Computed values

* anatase TiO2, substitutional N impurity at the O site (N_O), charge 0, spin 1/2, about C2v symmetry, nucleus: Ti with 5 O at 1.92 to 2.00 Å and 1 N at 2.07 Å, 2.07 Å from the atom with the most spin: hybrid DFT (HSE06) (remark: this charge is never the stable one) A_iso(⁴⁷Ti) 3.39 MHz, anisotropic HFCC b(⁴⁷Ti) in A∥ = A_iso + 2b -0.49 MHz, nuclear quadrupole coupling constant C_Q of ⁴⁷Ti -5.93 MHz, η_Q 0.62, atomic spin population (Voronoi partitioning) 0.006 electrons, s contribution to the site's PAW-sphere spin magnetisation -0.001 electrons